gas-phase dissociative ionization e⁻ + SnMe(CF3) → SnMe⁺ + CF3 + 2 e⁻ by PBE0-D3(BJ)//ωB97X-D3(BJ) (remark: not checked against measurements) => thermodynamic energy threshold E_thr at 0 K 9.11 eV
gas-phase dissociative electron attachment e⁻ + HfCp2Br2 → HfCp2Br⁻ + Br by B2GP-PLYP-D3(BJ)//ωB97X-D3(BJ) (remark: not checked against measurements) => thermodynamic energy threshold E_thr at 0 K 3.55 eV
gas-phase dissociative ionization e⁻ + TiCp(OH)3 → TiCp(OH)2 + OH⁺ + 2 e⁻ by PBE0-D3(BJ)//ωB97X-D3(BJ) (remark: not checked against measurements) => thermodynamic energy threshold E_thr at 0 K 16.81 eV
gas-phase dissociative electron attachment e⁻ + PH2Me → PH2 + CH3⁻ by PBE0-D3(BJ)//ωB97X-D3(BJ) (remark: not checked against measurements) => thermodynamic energy threshold E_thr at 0 K 3.03 eV
gas-phase ion-pair formation e⁻ + In(EtCp)Me2 → In(EtCp)Me⁺ + CH3⁻ + e⁻ by ωB97M-V//ωB97X-D3(BJ) (remark: not checked against measurements) => thermodynamic energy threshold E_thr at 0 K 8.14 eV
I⁻ formation from gaseous SiFI by electron-induced ion-pair dissociation, leaving SiF⁺ by B2GP-PLYP-D3(BJ)//ωB97X-D3(BJ) (remark: not checked against measurements) => thermodynamic energy threshold E_thr at 0 K 7.49 eV
electron-induced loss of a singly charged chlorine cation from gas-phase TiCl2(NH2)2 leaving neutral TiCl(NH2)2 and 2 free electrons by ωB97M-V//ωB97X-D3(BJ) (remark: not checked against measurements) => thermodynamic energy threshold E_thr at 0 K 17.06 eV
Cl⁻ formation from gaseous NbOCl by electron-induced ion-pair dissociation, leaving NbO⁺ by CCSD(T)//ωB97X-D3(BJ) (remark: not checked against measurements; some of this molecule's thresholds have a large triples correction) => thermodynamic energy threshold E_thr at 0 K 8.10 eV
gas-phase dissociative ionization e⁻ + InHEt2 → InHEt + C2H5⁺ + 2 e⁻ by r2SCAN-D4//ωB97X-D3(BJ) (remark: not checked against measurements) => thermodynamic energy threshold E_thr at 0 K 10.44 eV
gas-phase dissociative electron attachment e⁻ + SiMe2(vinyl) → SiMe2⁻ + C2H3 by PBE0-D3(BJ)//ωB97X-D3(BJ) (remark: not checked against measurements) => thermodynamic energy threshold E_thr at 0 K 2.71 eV
gas-phase dissociative electron attachment e⁻ + Zr(MeCp)Me → ZrMe⁻ + MeCp by r2SCAN-D4//ωB97X-D3(BJ) (remark: not checked against measurements) => thermodynamic energy threshold E_thr at 0 K 3.71 eV
NS(g) + e⁻ → N(g) + S⁻(g) by CCSD(T)//ωB97X-D3(BJ) (remark: not checked against measurements) => thermodynamic energy threshold E_thr at 0 K 2.68 eV
the gas-phase dissociative electron attachment e⁻ + RhFCl2 → RhCl2 + F⁻ by r2SCAN-D4//ωB97X-D3(BJ) (remark: not checked against measurements) => thermodynamic energy threshold E_thr at 0 K 0.05 eV
the gas-phase ion-pair formation e⁻ + SiFI → SiI⁺ + F⁻ + e⁻ by ωB97M-V//ωB97X-D3(BJ) (remark: not checked against measurements) => thermodynamic energy threshold E_thr at 0 K 9.97 eV
the gas-phase dissociative electron attachment e⁻ + Si(CH2tBu)Cl3 → Si(CH2tBu)Cl2 + Cl⁻ by PBE0-D3(BJ)//ωB97X-D3(BJ) (remark: not checked against measurements) => thermodynamic energy threshold E_thr at 0 K 1.10 eV
the gas-phase dissociative ionization e⁻ + BMe2(OSiH3) → BMe(OSiH3)⁺ + CH3 + 2 e⁻ by ωB97M-V//ωB97X-D3(BJ) (remark: not checked against measurements) => thermodynamic energy threshold E_thr at 0 K 9.83 eV
gas-phase dissociative electron attachment e⁻ + AuMe(NH3) → Au(NH3) + CH3⁻ by r2SCAN-D4//ωB97X-D3(BJ) (remark: not checked against measurements) => thermodynamic energy threshold E_thr at 0 K 3.38 eV
gas-phase electron-impact dissociative ionization CoH2Cl + e⁻ → CoH2⁺ (rearranged) + Cl + 2e⁻ by ωB97M-V//ωB97X-D3(BJ) (remark: not checked against measurements; unsure, as CCSD(T) disagrees; a ground state's spin is unsure; a species has a lower, rearranged form) => thermodynamic energy threshold E_thr at 0 K 9.60 eV
gas-phase ion-pair formation e⁻ + nOctSH → CH3CH2CH2CH2CH2CH2CH2⁺ (rearranged) + CH2SH⁻ + e⁻, parent molecule: 1-octanethiol by CCSD(T)//ωB97X-D3(BJ) (remark: not checked against measurements) => thermodynamic energy threshold E_thr at 0 K 9.86 eV
the gas-phase dissociative electron attachment e⁻ + Bi(OtBu)3 → Bi(OtBu)2 + OtBu⁻ by ωB97M-V//ωB97X-D3(BJ) (remark: not checked against measurements) => thermodynamic energy threshold E_thr at 0 K 1.06 eV
gas-phase dipolar dissociation e⁻ + Sb(CF3)2 → Sb(CF3)⁻ + CF3⁺ + e⁻ by r2SCAN-D4//ωB97X-D3(BJ) (remark: not checked against measurements) => thermodynamic energy threshold E_thr at 0 K 9.38 eV
electron-impact cracking of Ru(C4H6)(CO) gas to Ru(C4H6)⁺ + CO + 2e⁻, ligand: butadiene by CCSD(T)//ωB97X-D3(BJ) (remark: not checked against measurements; some of this molecule's thresholds have a large triples correction) => thermodynamic energy threshold E_thr at 0 K 8.69 eV
Cl⁻ production by DEA to gas-phase Al(CF3)Cl2 with Al(CF3)Cl as the neutral fragment by B2GP-PLYP-D3(BJ)//ωB97X-D3(BJ) (remark: not checked against measurements) => thermodynamic energy threshold E_thr at 0 K 1.42 eV
gas-phase dissociative electron attachment e⁻ + SiH(NsBu2) → SiH + NsBu2⁻ by B2GP-PLYP-D3(BJ)//ωB97X-D3(BJ) (remark: not checked against measurements) => thermodynamic energy threshold E_thr at 0 K 3.17 eV